Simulation summary

According to r²SCAN, hexagonal Ta$_{2}$Ni$_{3}$Ge (space group P6$_{3}$/mmc, no. 194) has an average formation energy E$_{f}$ for a vacancy set of 2.07 eV. At the the study of doping limits (r2SCAN, against HSE06's band edges) level, AgAl3As2Te2 (space group P-4m2) shows a depth of the n-type pinning level below the bottom of the conduction band of 0.96 eV and a p-type Fermi level limit above E$_{v}$ of -0.22 eV. At the HSE level, monoclinic ordered Bi$_{2}$Te$_{2.5}$S$_{0.5}$ (space group Cm, no. 8) shows a calculated E$_{g}$^dir of 0.86 eV and a bandgap calculated with spin–orbit coupling (SOC) of 0.00 eV. At the the study of doping limits (r2SCAN+rVV10, against HSE06's band edges) level, SrSnO2 (space group Pmmn) shows a depth of the n-type pinning level below the bottom of the conduction band of -0.47 eV and a p-type Fermi level limit above E$_{v}$ of 1.10 eV. According to r²SCAN, orthorhombic Cs$_{2}$Li$_{3}$GaO$_{4}$ (space group Ibam, no. 72) has an elongation of the Wulff shape of 1.069, a flatness of the equilibrium crystal shape of 2.19, a fraction of the Wulff shape covered by the predominant {hkl} family of 43 %, a weighted surface energy of the Wulff shape of 0.46 J m-2, a formation energy ΔE$_{f}$ for a 5 nm crystallite of -1.854 eV atom⁻¹ and a Wadell sphericity of the Wulff polyhedron of 0.83. According to r2SCAN+rVV10, monoclinic ZnC$_{6}$O$_{8}$N$_{2}$·2H$_{2}$O (10$\bar{1}$) (space group C2/c, no. 15) has an E$_{surf}$ of 0.3 J m-2. According to HSE06+D3, Bi2Te3 (space group R-3m) has a calculated E$_{g}$^dir of 0.63 eV, a ρ$_{calc}$ of 8.21 g cm⁻³ and a decomposition energy (negative if stable) of -59 meV per atom. In experiments on Bi2Te3 (R-3m), the smallest direct gap is 0.18 eV and the density is 7.5 g/cm³ (solid at its melting point). According to the study of adsorption in the RPA (on RPBE's orbitals and structures), cubic YB$_{6}$ (111) (space group Pm$\bar{3}$m, no. 221) has a RPA site-preference energy of CO (top minus best other site) of 0.20 eV. At the r²SCAN level, MnRhBi3 (space group Cmmm) shows a modulus of rigidity of 10 GPa and an elastic modulus (E) of 29 GPa. According to r2SCAN+rVV10, rhombohedral LuBi(BO$_{3}$)$_{2}$ (space group R$\bar{3}$, no. 148) has a modulus of rigidity of 58 GPa and an elastic modulus (E) of 153 GPa. At the r2SCAN, against HSE06's band edges level, a nickel interstitial defect in rock-salt CaO (space group Fm$\bar{3}$m, no. 225) shows a position of the defect's donor level below E$_{CBM}$ of 1.50 eV and a distance of the deepest charge transition level from the closer band edge of 2.09 eV. According to r²SCAN, interstitial N in Zr2TiN2 (space group C2/m) has an interstitial nitrogen binding energy of 2.73 eV, a change in cell volume induced by one extra nitrogen atom of 1.2 Å^3 and a ΔM$_{tot}$ of the cell on adding one N atom of 0.00 μ_B. According to r²SCAN, monoclinic Gd$_{2}$GeB$_{2}$O$_{8}$ (10$\bar{1}$) (space group P2$_{1}$/c, no. 14) has an IP of 7.1 eV. At the r2SCAN+rVV10 level, orthorhombic Pb$_{23}$HgO$_{24}$ (space group Amm2, no. 38) shows a formation enthalpy of -1.2 eV atom⁻¹. According to HSE, pyrochlore Gd$_{2}$Zr$_{2}$O$_{7}$ has a formation enthalpy of -3.6 eV atom⁻¹. According to r2SCAN+rVV10, rhombohedral La$_{2}$N (space group R$\bar{3}$m, no. 166) has a formation enthalpy of -1.1 eV atom⁻¹. At the r2SCANh level, monoclinic ordered CdSnSb$_{1.5}$P$_{0.5}$ (space group C2, no. 5) shows a magnetic moment of 0.0 μ_B/atom. At the HSE level, monoclinic BaBeSiO$_{4}$ (space group Cm, no. 8) shows a calculated E$_{g}$^dir of 6.38 eV. At the r2SCAN+rVV10 level, 1T-VSe2 (space group P-3m1) shows a sliding energy barrier of 2.46 meV Å⁻² and an energy barrier for interlayer sliding at the more resistant gap if two exist of 2.46 meV Å⁻². At the r2SCAN+rVV10 level, beta-HfNCl shows a calculated E$_{g}$ of 2.5 eV. In the lab, HfNCl (R-3m) shows a band gap of 3.5 eV (β, indirect, approximate). According to r2SCAN+rVV10, tetragonal YC$_{2}$ (110) has a WF of 2.5 eV. At the r²SCAN level, hexagonal SrAuAs (space group P6$_{3}$/mmc, no. 194) shows a cell volume per atom of 25 Å3/atom. At the r²SCAN level, tetragonal Dy$_{3}$Fe$_{2}$B$_{2}$N$_{3}$ (space group I4/mmm, no. 139) (without spin polarization) shows a ρ$_{calc}$ of 9.25 g cm⁻³ and a total density of states (TDOS) at E$_{F}$ of 0.348 per eV per atom. According to the study of doping limits (r2SCAN, against HSE06's band edges), Mg2Sn2AsP3 (space group C2) has a depth of the n-type pinning level below the bottom of the conduction band of 0.06 eV and a p-type Fermi level limit above E$_{v}$ of 0.58 eV. At the r²SCAN level, trigonal CaZn$_{2}$As$_{2}$ (0001) (space group P$\bar{3}$m1, no. 164) shows an E$_{surf}$ of 0.5 J m-2. According to HSE, CsDyMgTe3 (space group Cmcm) (remark: 4f levels left out) has a calculated E$_{g}$ of 2.4 eV. According to r2SCAN+rVV10, the (01-13) surface of CdSn2Te3 (space group P-3m1) has an E$_{surf}$ of 0.4 J m-2. According to rev-vdW-DF2, trigonal ordered In$_{0.5}$Ga$_{0.5}$Se (space group P3m1, no. 156) has a ρ$_{calc}$ of 4.65 g cm⁻³ and a decomposition energy (negative if stable) of 127 meV per atom. According to r²SCAN, NaInS2 (space group R-3m) has a formation enthalpy of -1.1 eV atom⁻¹. According to r2SCAN+rVV10, Hf2Ti3Ge4 (space group P21/c) has a bulk modulus B$_{0}$ of 149 GPa. At the r²SCAN level, cubic ordered ZnSe$_{0.25}$S$_{0.75}$ (space group P$\bar{4}$3m, no. 215) shows a magnetic moment of 0.0 μ_B/atom. According to r2SCAN for the defects, against the other code's G0W0 band edges, cubic La$_{3}$Ga$_{5}$O$_{12}$ (space group Ia$\bar{3}$d, no. 230) has a p-type pinning level above the G0W0 valence band edge of 1.47 eV and an n-type doping limit below the G0W0 CBM of 0.14 eV.